(001) CaZr2ON2 surface (P4/nmm), slab: large by RPBE -> adsorption energy of H by RPBE -0.29 eV
(112) PtSnGe2As4 surface (I-42m) by RPBE (remark: relaxed again to a volume 13% larger than its try's) -> adsorption energy of H by RPBE -0.04 eV
(110) L21 Co2ZnGe surface by RPBE -> adsorption energy of H by RPBE -0.55 eV, adsorption energy of S by RPBE -1.50 eV, adsorption energy of H less that of S by RPBE 0.95 eV
(010) Zn2GaO2N surface (Cmc2_1) by RPBE -> adsorption energy of H by RPBE 0.19 eV, adsorption energy of OH by RPBE 1.22 eV, adsorption energy of H less that of OH by RPBE -1.03 eV
(110) MnCoRuSn surface (F-43m) by RPBE -> adsorption energy of H by RPBE -0.66 eV
Th3As5S (P2_1/c) by RPBE -> adsorption energy of H by RPBE 0.12 eV, adsorption energy of OH by RPBE -1.54 eV, adsorption energy of H less that of OH by RPBE 1.66 eV
Zr8Ge8Sb3AsTe4 (Cmm2), (001) surface, slab: large by RPBE -> adsorption energy of H by RPBE 0.01 eV, adsorption energy of OH by RPBE 0.41 eV, adsorption energy of H less that of OH by RPBE -0.40 eV
(112) Ta2Si surface (I4/mcm), slab: large by RPBE -> adsorption energy of H by RPBE -1.12 eV
(2-1-14) Hf5NbC6 surface (P3_112) by RPBE -> adsorption energy of H by RPBE -0.20 eV
SrAl3 (Cmcm), (110) surface by RPBE -> adsorption energy of H by RPBE -0.38 eV
(210) NiZnAs surface (F-43m) by RPBE (remark: relaxed again to a volume 9% larger than its try's) -> adsorption energy of H by RPBE -0.23 eV
(110) LiNi2Sb surface (Fm-3m) by RPBE (remark: relaxed again to a volume 10% larger than its try's) -> adsorption energy of H by RPBE -0.52 eV